[DFT-r2SCAN] barium bismuth oxide Ba₂BiO₄ (space group No. 139), (211) facet: surface energy γ = 0.48 J/m2
[r2SCAN+rVV10, from the optical spectrum] tantalum nitride Ta₂N₃ (space group No. 115): plasma frequency of the conduction electrons = 4.05 eV
[DFT-PBEsol] copper palladium telluride CuPdTe₂ (space group No. 164): volume per atom = 20.4 Å^3/atom
[DFT-HSE06] trifluorosulfonium tetrafluoroborate (space group No. 197): calculated lowest direct bandgap = 7.87 eV
[r2SCAN+rVV10] mercury cadmium tin sulfide HgCdSnS₄ (space group No. 82): mass density = 5.31 g/cm^3, energy above the convex hull of competing phases = 46 meV/atom, cohesive energy per atom = 3.02 eV atom⁻¹
[Boltzmann equation in PET-MAD, on a structure that the potential relaxed and DFT didn't] yttrium copper oxide YCu₃O₃ (space group No. 204), temperature: 300: average phonon thermal conductivity at 300 K from Boltzmann transport with an ML potential = 2.34 W/m-K, lattice thermal conductivity along the most conductive direction at 300 K from the Boltzmann transport equation with a machine-learned potential = 2.34 W/m-K, min. principal κ_L (300 K, BTE, MLIP) = 2.34 W/m-K, lattice thermal conductivity anisotropy ratio κ_max/κ_min at 300 K (BTE, machine-learned potential) = 1.00, isotropic average of κ_l at 300 K in the absence of isotopic disorder (MLFF-based Boltzmann transport calculation) = 2.35 W/m-K, MLIP-BTE average phonon linewidth normalized by frequency at 300 K = 2.55 %
[DFT-r2SCAN] scandium vanadium boride ScV₃B₈ (space group No. 191): volume per atom = 8.2 Å^3/atom
[r2SCAN+U] LiCo4FeO8 (space group F-43m): ΔH_f = -1.46 eV atom⁻¹
[DFT-HSE06] Ba2ZrTe2Se2 (space group Pbam): calculated band gap E_g = 1.27 eV
[DFT-HSE06] Ba6V4SeS15 (space group R3c): calculated band gap E_g = 2.45 eV
[AMSET without the carriers' screening of phonons (r2SCAN's bands fitted to HSE06's, with spin-orbit coupling)] IrZnIn2 (space group P42/mnm), temperature: 600, bands: hse06, carriers: holes, doping: 19: S (AMSET, p = 10¹⁹ cm⁻³, T = 600 K) = 400 μV K⁻¹, maximum p-type power factor at 600 K from AMSET = 52.3 μW/(cm K²), p-type PF_max (AMSET, best axis, 600 K) = 67.9 μW/(cm K²), p-type power factor anisotropy at 600 K (AMSET, best-axis peak over worst-axis value at the same doping) = 3.2, dimensionless figure of merit at 600 K, optimized over hole concentration, for an assumed phonon thermal conductivity = 1.42
[DFT-r2SCAN] ZnAlReN4 (space group I-4), temperature: 300: phonon thermal conductivity along the c axis at 300 K from r2SCAN Boltzmann transport calculations = 37.97 W/m-K